Simulation summary

Ta2MoFe (Fm-3m); r²SCAN (remark: metallic, and in good metals electrons carry most of the heat); K/G 2.04; longitudinal wave speed cL 5.13 km s⁻¹; transverse elastic wave velocity vt 2.79 km s⁻¹; average speed of sound 3.11 km s⁻¹; θD 372 K; minimum lattice thermal conductivity κ_min 0.96 W/m-K
orthorhombic Cr2Mo3O12; r2SCAN+U; K/G 1.25; longitudinal wave speed cL 4.97 km s⁻¹; transverse elastic wave velocity vt 3.10 km s⁻¹; average speed of sound 3.41 km s⁻¹; θD 403 K; minimum lattice thermal conductivity κ_min 0.98 W/m-K
TiCoNiIn (F-43m, cubic); r²SCAN (remark: metallic, and in good metals electrons carry most of the heat); K/G 1.92; longitudinal wave speed cL 5.68 km s⁻¹; transverse elastic wave velocity vt 3.15 km s⁻¹; average speed of sound 3.51 km s⁻¹; θD 432 K; minimum lattice thermal conductivity κ_min 1.1 W/m-K
Ta8Nb2Pd (C2/m, monoclinic); r²SCAN (remark: metallic, and in good metals electrons carry most of the heat); K/G 3.32; longitudinal wave speed cL 4.35 km s⁻¹; transverse elastic wave velocity vt 2.02 km s⁻¹; average speed of sound 2.27 km s⁻¹; θD 259 K; minimum lattice thermal conductivity κ_min 0.69 W/m-K
LaMg5Rh2 (Immm); r²SCAN (remark: metallic, and in good metals electrons carry most of the heat); K/G 2.32; longitudinal wave speed cL 4.58 km s⁻¹; transverse elastic wave velocity vt 2.40 km s⁻¹; average speed of sound 2.68 km s⁻¹; θD 288 K; minimum lattice thermal conductivity κ_min 0.68 W/m-K
MgCd3O4 (Cmmm, orthorhombic); r²SCAN; K/G 2.45; longitudinal wave speed cL 5.67 km s⁻¹; transverse elastic wave velocity vt 2.92 km s⁻¹; average speed of sound 3.27 km s⁻¹; θD 422 K; minimum lattice thermal conductivity κ_min 1.2 W/m-K
C6H6CdN10O2S (P-1, triclinic); r2SCAN+rVV10; K/G 2.55; longitudinal wave speed cL 3.42 km s⁻¹; transverse elastic wave velocity vt 1.74 km s⁻¹; average speed of sound 1.95 km s⁻¹; θD 254 K; minimum lattice thermal conductivity κ_min 0.74 W/m-K
PtGeS4 (P2/m); r2SCAN+rVV10; K/G 1.47; longitudinal wave speed cL 3.94 km s⁻¹; transverse elastic wave velocity vt 2.35 km s⁻¹; average speed of sound 2.60 km s⁻¹; θD 288 K; minimum lattice thermal conductivity κ_min 0.66 W/m-K